DFT results

## hexagonal niobium diboride [P6/mmm], Mn diffusion via vacancies, on Nb's site, paired with a vacancy of Nb
optB86b-vdW on r²SCAN geometries results
remark: not checked against measurements; an upper bound; activation energies built on it missed their lab check
barrier to migration parallel to the (001) plane: 5.07 eV
upper-bound activation energy for migration in three dimensions: 7.10 eV
maximum saddle-point energy of the dopant-moving jumps, with the lowest dopant–vacancy pair as zero: 2.01 eV

## cubic tantalum mononitride [Fm3̄m], free-standing 2.92 nm thick (111) film, 23 atomic layers, both faces Ta-terminated
r2SCAN meta-GGA results
relaxed interlayer spacing d_1,2 (layers numbered from the top): 1.185 Å
relaxed interlayer spacing d_2,3 (layers numbered from the top): 1.240 Å
relaxed interlayer spacing d_3,4 (layers numbered from the top): 1.276 Å

## F⁻ attack on an InCl₂(H₂O)-OIn(OH)₂(H₂O) cluster representing In₂O₃ with In–O bond rupture in aqueous medium, 3 further explicit waters, etchant at 1 mol/L, a path on which the metal first binds the new group
LC-ωPBE-D3(BJ)/SMD//B3LYP-D4 results
remark: this method missed its lab check; the change with temperature is unreliable; the metal has fewer neighbors than in many solids, so may react far more easily than its film; the metal may hold too few waters; ωB97M-V's barriers on metals are below measured ones; forms with a further bridge, which can be much lower, were left out
decadic logarithm of the Eyring–Polanyi rate per bond in s⁻¹ at 80 °C with etchant at 1 mol dm⁻³: 6.8

## bilayer of GaSe-type Ga2SSe (S-Ga-Ga-Se from the bottom) on H-MoTe2 in AbA BccB stacking, sites lettered from the bottom, anions in capitals, strained to a common lattice
r²SCAN+rVV10 results
remark: not checked against measurements
valence band edge Ev(K) relative to the vacuum above the top surface: -4.946 eV
VBM weight on layer 1 from the bottom: 100 %
VBM weight on layer 2 from the bottom: 0.00 %
EC(K) − E_vac,top: -3.902 eV
layer-resolved CBM weight (layer 1, numbered bottom to top): 100 %
layer-resolved CBM weight (layer 2, numbered bottom to top): 0.00 %